Calculated properties

Zr2Ga3 [Fdd2]; r2SCAN+rVV10; G 78 GPa; elastic modulus (E) 193 GPa
Sc2MgO [R-3m]; DFT (r2SCAN); G 42 GPa; elastic modulus (E) 108 GPa
Sc2NbN3 [P-3m1]; DFT (r2SCAN); G 174 GPa; elastic modulus (E) 423 GPa
TmHg5 [Cmmm]; DFT (r2SCAN); G 11 GPa; elastic modulus (E) 32 GPa
La3OsSi2 [Pnma]; DFT (r2SCAN); G 23 GPa; elastic modulus (E) 60 GPa
Ag2HgSiS4 [I-42m]; DFT (r2SCAN); G 17 GPa; elastic modulus (E) 46 GPa
PbTi2O6 [C2/m]; DFT (r2SCAN); G 65 GPa; elastic modulus (E) 173 GPa
Zn2VN3 [Cmc21]; DFT (r2SCAN); G 67 GPa; elastic modulus (E) 178 GPa
Ca3Au [Pnma]; r2SCAN+rVV10; G 11 GPa; elastic modulus (E) 30 GPa
SnVO4 [I41md]; r2SCAN+U; G 103 GPa; elastic modulus (E) 266 GPa
Mg2GaPN4 [Pc]; DFT (r2SCAN); G 98 GPa; elastic modulus (E) 246 GPa
In2SbAs [P-4m2]; r2SCAN+rVV10; G 25 GPa; elastic modulus (E) 64 GPa
MgNiF6 [R-3]; DFT (r2SCAN); G 40 GPa; elastic modulus (E) 92 GPa
NiSbO4 [I41md]; DFT (r2SCAN); G 94 GPa; elastic modulus (E) 243 GPa
HfTi3C4 [Cmmm]; DFT (r2SCAN); G 191 GPa; elastic modulus (E) 458 GPa
CaFeTeO6 [C2]; r2SCAN+U; G 51 GPa; elastic modulus (E) 131 GPa
ScTiAs [P4/nmm]; DFT (r2SCAN); G 69 GPa; elastic modulus (E) 171 GPa
aluminium selenide [Cc]; DFT (r2SCAN); G 23 GPa; elastic modulus (E) 56 GPa
Sc6OsSb2 [P-62m]; DFT (r2SCAN); G 47 GPa; elastic modulus (E) 119 GPa
RuAsP [P2/m]; r2SCAN+rVV10; G 135 GPa; elastic modulus (E) 326 GPa
Ba8Rh2H [C2/m]; r2SCAN+rVV10; G 5 GPa; elastic modulus (E) 14 GPa
NiP [Pbca]; r2SCAN+rVV10; G 81 GPa; elastic modulus (E) 209 GPa
caesium metaphosphate [P21/c]; r2SCAN+rVV10; G 12 GPa; elastic modulus (E) 31 GPa
Heusler Pd2HfIn; DFT (r2SCAN); G 40 GPa; elastic modulus (E) 110 GPa